Crystal; Theory; Remark; Common logarithm of the desorption rate coefficient k_des in s⁻¹ at 200 °C; Common logarithm of the desorption rate coefficient k_des in s⁻¹ at 300 °C; Common logarithm of the desorption rate coefficient k_des in s⁻¹ at 400 °C
SiBr3CH3 adsorbed on Mo(110); detailed balance with unit sticking on optB88-vdW//rev-vdW-DF2; the same calculation in rev-vdW-DF2 missed its lab check on binding energies; 5.8; 7.6; 8.8
adsorbed HCN on Si–Ti-terminated C54-TiSi₂(131) (lattice constants ordered a < b < c); detailed balance with unit sticking on r²SCAN+rVV10//rev-vdW-DF2; "the same calculation in rev-vdW-DF2 missed its lab check on binding energies; the surface itself rearranges"; -5.7; -1.8; 1.0